- InAlN2 (Pmn21, no. 31): PBE compression modulus 152 GPa
- PdNi (Pmmn, no. 59): SevenNet-0 (machine-learned potential) compression modulus 188 GPa
- magnesium metasilicate (MgSiO3) (C2/m, no. 12): PBE compression modulus 116 GPa [measured: MgSiO3 (perovskite type, Pnma): bulk modulus = 260 GPa]
- NaY2ScS4 (C2/m, no. 12): PET-OMat-S (machine-learned potential) compression modulus 73 GPa
- MgBi2O6 (Pmn21, no. 31): MACE-MPA-0 (machine-learned potential) compression modulus 83 GPa
- Zn2BVAs4 (I-4): PET-OMAD-S (machine-learned potential) (remark: doubtful: the cell is unstable against strain in DFT) compression modulus 80 GPa
- ScTaGa2Si2 (C2, no. 5): PET-OMAD-S (machine-learned potential) compression modulus 121 GPa
- InGaSb2 (P3m1): PBEsol compression modulus 46 GPa
- germanium-I: r²SCAN compression modulus 71 GPa [measured: bulk modulus = 74.9 GPa (298 K)]
- indium nitride (InN) (F-43m, no. 216): r²SCAN compression modulus 140 GPa [measured: InN (wurtzite, P63mc): bulk modulus = 125.5 GPa (fitted with unusually high pressure derivative 12.7, angle-dispersive X-ray diffraction)]
- Ni12AlGaSi2 (I4/mmm): PET-OMat-S (machine-learned potential) compression modulus 203 GPa
- W2HfTiO8 (Pmmm): PET-MAD-S 1.6 (machine-learned potential) compression modulus 245 GPa
- Cd2PbHg3S3Se3 (P31m): PET-OMat-S (machine-learned potential) compression modulus 43 GPa
- Cd3GeS4 (R3m, no. 160): MACE-MPA-0 (machine-learned potential) compression modulus 54 GPa
- scandium tantalate (ScTaO4) (C2/m, no. 12): SevenNet-0 (machine-learned potential) compression modulus 153 GPa
- Sc2AlGaO6 (Cm, no. 8): SevenNet-0 (machine-learned potential) compression modulus 145 GPa